First-principles data

formula, space group, system, method, E_form [eV]
Sn3Si4C3, #8, "neutral Si vacancy (next to 3 Si), 30-atom cell, chemical potentials of the pure elements", PBEsol, 0.94